Computed values

| Formula | Symmetry | System | expt. | Functional | Remark | Result |
|---|---|---|---|---|---|---|
| B6As5Sb | Cm, No. 8 | (001) biaxial strain, ε = -2% | - | HSE | - | calculated smallest direct gap 1.874 eV; energy relative to the unstrained cell 12.02 meV/atom; mean in-plane stress, positive in tension -6.903 GPa |
| MnN2Se2 | C2/m | spins up-up-down | - | PBEsol+SOC | - | density of states within about 0.4 eV of the Fermi level 0.325 states/eV per atom; largest spin moment on one atom 2.759 μB; largest orbital moment on one atom, in size 0.035 μB |
| Mg-Zr-Cu compound Mg2ZrCu | P4/mmm, No. 123 | - | - | HSE | doubtful: it includes the strain energy of another functional's geometry | energy relative to the I4/mmm structure 77.61 meV/atom |
| VPt3Se6Te2 | P3m1, No. 156 | - | - | LDA | - | spin polarisation near the Fermi level 45.37 %; largest spin moment on one atom 1.515 μB |
| Cd2HgS2Te | Cm, No. 8 | - | - | GGA-PBEsol | - | energy of formation -0.41 eV per atom |
| BiSbOS2 | P4/nmm | - | - | BEEF-vdW | - | energy of formation -0.70 eV per atom |
| lanthanum nickel antimonide La2NiSb | Pnma, No. 62 | - | - | optB88-vdW | doubtful: it includes the strain energy of another functional's geometry | energy of formation -0.79 eV per atom |
| La2Ti2HfZrPt4 | C222, No. 21 | - | - | r²SCAN+SOC | - | volume 22.0 Å³ per atom |
| BaGa2P2O7 | R32, No. 155 | - | - | SevenNet-l3i5 (machine-learned potential) | without LO-TO splitting | top optical phonon 944 cm⁻¹ |
| Mn-Fe-Ni compound Mn2Fe5Ni | Imm2, No. 44 | - | - | MACE-MPA-0 (machine-learned potential) | - | shear modulus (Hill average) 76.25 GPa; Young's modulus (Hill average) 192.7 GPa; Poisson's ratio (Hill average) 0.263; longitudinal speed of sound in a polycrystal 5.275 km/s; transverse speed of sound in a polycrystal 2.990 km/s; elastic Debye temperature 446.5 K |
| Ba-Pd-Ag-Ga compound BaPdAgGa | R3m, No. 160 | - | - | optPBE-vdW | - | energy of formation -0.49 eV per atom |
| BaAg2SiS3Se | P1 | - | - | r²SCAN | - | lattice constant a 6.279 Å; lattice constant b 6.317 Å; lattice constant c 6.321 Å; density 4.813 g/cm³; mean distance to the nearest neighbour 2.385 Å |
| In2GaN3 | P3m1 | - | - | r²SCAN0 | - | calculated smallest direct gap 1.988 eV |
| TiO2 | Ama2 | on the lattice of GeO2 | unstrained TiO2 (anatase, I41/amd): smallest direct gap = 3.5 eV | r²SCAN | - | calculated smallest direct gap 4.643 eV |
| C2GeSi | R3m | -1% biaxial strain in the (0001) plane | - | r²SCAN+rVV10 | - | calculated band gap 0.00 eV |
| Ni2AgCu5 | C2/m | +2% uniaxial strain along [001] | - | GGA-PBEsol | - | calculated band gap 0.00 eV |
| C2H2N2S | Pnma | at 4 GPa | - | rVV10 | - | volume 11.2 Å³ per atom |
| sodium manganese tin telluride Na2MnSnTe4 | P-4, No. 81 | - | - | GGA-PBEsol | - | energy of formation -0.37 eV per atom |
| Re-Fe-Co compound Re3Fe2Co3 | Pm, No. 6 | - | - | HSE | doubtful: it includes the strain energy of another functional's geometry | energy of formation 0.27 eV per atom |
| NbMoWPt2Si6 | P1, No. 1 | P1 ordered phase, 100% dissimilar pairs | - | HSE | doubtful: it includes the strain energy of another functional's geometry | energy of formation -0.35 eV per atom |
| PbGeSi3 | C2/m, No. 12 | lattice fixed to that of SnGeSi3 | - | LDA | - | calculated band gap 0.00 eV |
| CH4N2Se | P-42_1m, No. 113 | (001) biaxial strain, ε = +3% | - | HSE06+D3 | doubtful | mean electron mass 1.88 electron masses |
| Ge3SiC2 | Cm, No. 8 | - | - | r²SCAN | - | shortest distance from Si to its first shell of neighbours 1.915 Å; longest distance from Si to its first shell of neighbours 1.915 Å |
| copper molybdenum oxide Cu6MoO8 | Pm-3, No. 200 | - | - | mBEEF | - | density of states within about 0.4 eV of the Fermi level 0.740 states/eV per atom |